{"compound": "gas-phase dissociative ionization e⁻ + Mo(CO)2(CNMe) → Mo(CO)(CNMe) + CO⁺ + 2 e⁻", "system": "CNMe: methyl isocyanide", "method": "ωB97M-V//ωB97X-D3(BJ)", "remark": "not checked against measurements; a ground state's spin is unsure", "thermodynamic threshold energy at 0 K [eV]": 16.55}
{"compound": "substitutional Cl on the Al sublattice at the L12 Al3Sc Σ11[1-10](113) STGB", "system": "solute coverage of one atom per 1.11 nm²", "method": "PBEsol", "remark": "not checked against measurements", "solute-induced change in the work of separation per solute atom in the Rice-Wang model, lowest-energy site on either fracture surface (negative = embrittling) [eV]": -2.17}
{"compound": "wurtzite-type GaN with magnesium substituted on 8.33% and titanium on 8.33% of the cation sites", "system": "(0001) film, +2% biaxial strain, one Ga40Mg4Ti4N48 SQS", "method": "r2SCAN+rVV10", "mean in-plane Born effective charge of Ga (plane normal to c) [e]": 2.70, "mean Z*33 of Ga (3 ∥ c) [e]": 2.82, "mean in-plane Born effective charge of Mg (plane normal to c) [e]": 1.87, "mean Z*33 of Mg (3 ∥ c) [e]": 2.16, "mean in-plane Born effective charge of Ti (plane normal to c) [e]": 3.47, "mean Z*33 of Ti (3 ∥ c) [e]": 3.99}
{"compound": "low-density amorphous InGaZnO4 (5.24 g/cm³)", "system": "O atom (bonded to 2 In and 2 Zn; to 2 In and 1 Zn without the defect; 3.28 Å from the defect) at an O vacancy holding two H (charge +2; as one H on metal and a hydroxyl; the missing O was bonded to 2 In and 2 Zn; nearest metals Zn at 1.9 Å, Zn at 2.0 Å, In at 2.3 Å, In at 2.7 Å and Ga at 3.5 Å)", "method": "r2SCAN", "remark": "such values missed their lab check; a learned potential made the glass", "electric quadrupole coupling constant C_Q of the O-17 nucleus [MHz]": -1.94, "electric field gradient asymmetry parameter": 0.70}
{"compound": "Ru(chd)(CO)2 adsorbed on Ru(0001)", "system": "chd: 1,3-cyclohexadiene", "method": "r2SCAN+rVV10//rev-vdW-DF2", "remark": "the same calculation in rev-vdW-DF2 missed its lab check", "energy of formation from Ru(s), CH4(g), H2O(g) and H2(g) [eV]": 7.85}
{"compound": "1T-hafnium disulphide", "system": "Zr_{Hf}", "method": "DD-RSH-CAM", "distance between Zr and its nearest neighbor S in the 0 charge state [Å]": 2.54, "displacement of Zr from the lattice site in charge state 0 [Å]": 0.00}
{"compound": "Ag segregated to the coincidence interface between Mo(001) and TiN(001)", "system": "solute occupying an Mo site 1.8 Å from the interface plane, one per 0.79 nm², surface cells matched 8:9, rotated by 45°, TiN strained -0.7% and -0.7%", "method": "r2SCAN", "remark": "not checked against measurements; an idealized interface, with no sites tried inside the TiN", "solute binding energy relative to a substitutional site in bulk Mo, negative if bound [eV]": -2.30}
{"compound": "m-ZrO2 (-111) slab in vacuum (P21/c, 3 cation layers)", "system": "each face losing 4 O per 44 Å² and gaining 2 F for every O lost", "method": "LDA on r2SCAN+rVV10 geometries", "remark": "not checked against measurements", "specific surface energy (mean of both faces, relative to the crystal and free HF and H2O at 0 K) [J/m^2]": -1.25, "excess energy over the bulk monoclinic (P21/c) polymorph and free HF and H2O molecules at 0 K [meV per cation]": -574.9, "oxygen-to-fluorine substitution energy of the bare film per O replaced by 2 F (reactant HF, byproduct H2O, negative if favorable) [eV]": -1.759, "absolute electrostatic potential energy difference between the vacuum regions on either side of the slab [eV]": 0.00}
{"compound": "the reaction CH2NCHC(CH2)O* + O* → CH2C(O)CHNCH* + OH* on Cu(111)", "method": "r2SCAN+rVV10//rev-vdW-DF2", "remark": "the same calculation in rev-vdW-DF2 missed its lab check", "reaction barrier referenced to the separately adsorbed reactants [eV]": 1.09}
{"compound": "gaseous SiH3(NCO)", "system": "name: (isocyanato)silane", "method": "B2GP-PLYP-D3(BJ)//ωB97X-D3(BJ)", "remark": "not checked against measurements", "vertical ionisation energy (VIE) [eV]": 11.27, "AIE [eV]": 10.91}
{"compound": "a (001) superlattice of rutile TiO2 and SnO2", "system": "2 and 2 cation planes in turn, stress-free, space group P-421m, the ideal rutile cell's axes a ≤ b", "method": "LDA", "remark": "the same calculation in r2SCAN+rVV10 missed its lab check; undoped rutile TiO2 comes out much too soft", "soft-mode frequency along the a axis [cm⁻¹]": 102, "soft-mode frequency along the b axis [cm⁻¹]": 102, "soft-mode frequency (E ∥ c) [cm⁻¹]": 348, "fractional soft-mode contribution to ε_ion along a": 0.46, "soft-mode fraction of the ionic dielectric constant along b": 0.46, "relative contribution of the soft mode to the lattice dielectric constant along c": 0.27}
{"compound": "the gas-phase dissociation WF5(OH)⁻ → WF5⁻ + OH", "method": "ωB97M-V//ωB97X-D3(BJ)", "remark": "not checked against measurements", "ΔE of dissociation at 0 K [eV]": 4.48}
{"compound": "iron-doped tetragonal Hf0.5Zr0.5O2 (space group P42/nmc) with Fe on 18.8% of its cation sites and compensating vacancies on 4.69% of its O sites", "system": "zero stress, one Hf13Zr13Fe6O61 special quasirandom structure (SQS)", "method": "r2SCAN+rVV10", "remark": "the tetragonal cell is distorted, and is tetragonal only on average", "mean Born dynamical charge of Fe [e]": 3.64, "mean Born dynamical charge of Hf [e]": 5.29, "mean Born dynamical charge of Zr [e]": 5.31, "mean Born dynamical charge of O [e]": -2.62}
{"compound": "gaseous GaMe(OH2)", "system": "name: aqua(methyl)gallium", "method": "ωB97M-V without VV10//ωB97X-D3(BJ)", "dipole moment μ [D]": 3.01}
{"compound": "gaseous BCl2(acac)", "system": "name: (acetylacetonato)dichloroborane", "method": "ωB97M-V//ωB97X-D3(BJ)", "cation relaxation energy (E_relaxed − E_neutral geometry) [eV]": -0.56, "energy change on structural relaxation of the anion after vertical electron attachment [eV]": -0.35}
{"compound": "HfN", "space_group": "Fm-3m", "system": "randomly placed Al atoms on Hf sites, 5.8 per 100 lattice sites, or 12% of the Hf sites", "method": "PBEsol", "typical Al–Al nearest-neighbor distance [Å]": 3.07, "typical separation of Al from its nearest Hf neighbour [Å]": 3.11, "typical separation of Al from its nearest N neighbour [Å]": 2.08, "typical Hf–Hf nearest-neighbor distance [Å]": 3.13, "typical separation of Hf from its nearest N neighbour [Å]": 2.22, "typical N–N nearest-neighbor distance [Å]": 3.04}
{"compound": "bare MgO(100)", "system": "C atom (bonded to 3 H and C; one of 2 alike) of intact adsorbed acetylacetone (enol), coverage 0.71 per nm²", "method": "r2SCAN+rVV10", "remark": "at best metastable, as a reacted form is lower", "min. C-H bond distance [Å]": 1.09, "longest C-H bond distance [Å]": 1.10, "bond distance R(C–C) [Å]": 1.49, "z − z(top heavy atom of the adsorbate-free surface) [Å]": 3.4}
{"compound": "amorphous In-Ga-Zn oxide (In:Ga:Zn = 1:2:1)", "system": "O atom (bonded to 1 Ga and 2 Zn; 3.36 Å from the defect) at an O vacancy holding one H (charge +1; as H on metal; the missing O was bonded to 1 Ga and 3 Zn; nearest metals Zn at 1.7 Å, Zn at 1.9 Å, Zn at 2.1 Å, Ga at 2.7 Å and In at 3.5 Å)", "method": "HSE06 on r2SCAN geometries", "remark": "such values missed their lab check; a learned potential made the glass", "electric quadrupole coupling constant C_Q of the O-17 nucleus [MHz]": 3.47}
{"compound": "pristine (100) surface of TiN", "system": "reaction [C5H4N]* + Hf(NMe2)4 → NMe2* + [C5H4N]Hf(NMe2)3* (Hf(NMe2)4 = tetrakis(dimethylamido)hafnium) at a full inhibitor layer of pyridine (bound by pyridine → C5H4N* + ½ H2; 4.5 per nm²), 1.78 nm² surface unit cell, gas-phase pressure of 10 Pa", "method": "transition-state theory on optB88-vdW//r2SCAN+rVV10", "remark": "not checked against measurements; from a constrained structure, not a true saddle; with estimated vibrations", "Arrhenius Ea of the reaction from the adsorbed state at 250 °C [eV]": 5.85, "log10 of the rate constant from the adsorbed state in s⁻¹ at 250 °C": -48.5, "lg of the reactive collision probability at the surface at 250 °C": -60.5}
{"compound": "diamond cubic Si", "space_group": "Fd-3m", "system": "Sb on Si's site next to interstitial Cl, net spin 0 μB at charge +2 and 1 μB at charge +1", "method": "HSE06", "remark": "one charge is never the lowest (negative U); the pair isn't bound at some charges; such values missed their lab check", "reorganization energy in charge state +2, from the optimized geometry of charge state +1 [eV]": 0.30, "Huang-Rhys parameter for charge state +2, from the relaxed geometry of charge state +1": 12, "effective phonon energy ħΩ in charge state +2, along the +2/+1 configuration coordinate [meV]": 25, "effective phonon energy ħΩ in charge state +1, along the +2/+1 configuration coordinate [meV]": 16, "emission FWHM at 0 K for hole capture in charge state +1 [eV]": 0.20}
{"compound": "Si(OH)3(CH3) + HF → SiF(OH)2(CH3) + H2O (in water)", "system": "solutes in molecular (undissociated) form, 1 M in pure water, implicit solvation only", "method": "DLPNO-CCSD(T)/CBS//B3LYP-D4 plus ωB97M-V/SMD solvation", "remark": "checked against only a few measurements; the continuum hydrates HF too weakly", "free-energy change ΔG from reactants to products at 25 °C [kJ mol⁻¹]": -39.3}
{"compound": "In_5 cluster on monolayer WSe2", "system": "most stable structure located, not reacted with the substrate", "method": "PBEsol", "remark": "the same calculation in r2SCAN+rVV10 missed its lab check; a larger cell may hold a lower, longer shape", "cluster binding energy per atom vs. separated adatoms on the surface (positive = bound) [eV]": 0.80, "energy to remove one atom from the cluster as an isolated adatom [eV]": 0.90, "Eb/n relative to isolated gas-phase atoms (positive = bound) [eV]": 1.77, "energy to split into supported clusters of 3 and 2 atoms [eV]": 1.93}
{"compound": "amorphous indium gallium zinc oxide with an atomic ratio of In:Ga:Zn = 1:1:2", "system": "O atom (bonded to 1 In and 3 Zn at 1.98 to 2.10 Å), quenched structure 2, no defects", "method": "r2SCAN", "remark": "such values missed their lab check; a learned potential made the glass", "electric quadrupole coupling constant C_Q of the O-17 nucleus [MHz]": 4.08, "electric field gradient asymmetry parameter": 0.80}
{"compound": "AlMe2Cl adsorbed on α-cristobalite SiO2(101) with 4.9 Cl per nm²", "system": "coverage 0.61 per nm², reacted: split into AlCH3Cl2 (with Cl from the surface, on Cl) and CH3 (on Si), 1 Al-C bond opened", "method": "ωB97M-V//r2SCAN+rVV10", "remark": "not checked against measurements; counts from the monomer, though the vapour can be largely dimers; other products may be lower", "E_ads for reactive adsorption from the gas phase (negative if exothermic) [eV]": -1.38}
{"compound": "clean W(110) surface", "system": "reaction Zr(NMe2)4 → C8H23N4Zr* + H* (by C-H scission; Zr(NMe2)4 = tetrakis(dimethylamido)zirconium) at a full inhibitor layer of butanethiol (bound by BuSH → C4H9* + S* + ½ H2; 2.7 per nm²), less one molecule per cell,, 1.48 nm² surface unit cell, gas-phase pressure of 10 Pa", "method": "transition-state theory on optB88-vdW//r2SCAN+rVV10", "remark": "not checked against measurements; from a constrained structure, not a true saddle; its electronic state is in doubt; other bonds change too; the top may be a constrained point on the way into the layer; with estimated vibrations", "Arrhenius Ea of the reaction from the adsorbed state at 250 °C [eV]": 0.11, "log10 of the rate constant from the adsorbed state in s⁻¹ at 250 °C": 7.0}
{"compound": "metathesis reaction AlF3 + AlH3 → AlHF2 + AlH2F in the gas phase", "method": "PW6B95-D3(BJ)//ωB97X-D3(BJ)", "remark": "not checked against measurements", "enthalpy of reaction at 298 K [kJ mol⁻¹]": -24.5}
{"compound": "θ-CuAl2 grain boundary (asymmetric, 32°, planes (-3 -2 3)/(-1 -3 8))", "method": "r2SCAN", "V_exc per unit area [Å]": 0.01, "d_min(Al-Al) [Å]": 2.61, "minimum Al-Cu distance [Å]": 2.35, "d_min(Cu-Cu) [Å]": 2.37}
{"compound": "nitrided SiO2 on the (0001) and (000-1) faces of 4H-SiC", "system": "Si atom (bonded to 4 C at 1.85 to 1.91 Å; 3.6 Å from the defect's centre; 5.7 Å into the 4H-SiC from the interface at the Si face (0001) of 4H-SiC) at interstitial H (charge -1; 7.1 Å into the 4H-SiC from the interface at the C face (000-1) of 4H-SiC) in a stack", "method": "r2SCAN ΔSCF on HSE06 geometries", "remark": "atoms' shifts narrowly missed their lab check; one small model of the interface; the frozen core made Si's shifts 12% too large in test molecules", "Si 2p binding energy minus its average over interior sites of the 4H-SiC without the defect [eV]": -0.35}
{"compound": "gas-phase DEA pathway from SeO(OH) to the fragment anion OH⁻ and its neutral counterpart SeO", "method": "r2SCAN-D4//ωB97X-D3(BJ)", "remark": "not checked against measurements", "thermodynamic threshold energy at 0 K [eV]": 0.92}
{"compound": "elemental silver (Ag)", "space_group": "Fm-3m, no. 225", "system": "V_Ag at the maximum of the generalized stacking fault energy curve for 1/6[11-2] slip on (111)", "method": "r2SCAN", "relaxation volume far from the fault [Å³]": -5.5}
{"compound": "β-Si3N4", "space_group": "P63/m", "system": "Si on N's site, in its lowest form at each charge", "method": "DD-r2SCAN", "remark": "not checked against measurements", "min eig(Pij), elastic dipole tensor, q = +1, EF − E_VBM = 0 (positive for expansion) [eV]": 3.7, "intermediate principal value of the elastic dipole tensor (positive = expansive) for charge state +1, Fermi level at the VBM [eV]": 35.5, "highest principal component of the elastic dipole tensor, P_max (charge state +1, Fermi level at the valence band maximum, positive for expansion of the host) [eV]": 35.5}
{"compound": "S at the Σ3(111)[1-10] symmetric tilt CTB of fcc Rh", "system": "number of solute atoms per unit GB area = 1.33 nm⁻²", "method": "PBEsol", "remark": "the same calculation in r2SCAN missed its lab check", "solute segregation energy from its most stable site in bulk Rh to the most favourable segregation site (negative for exothermic segregation) [eV]": -0.10}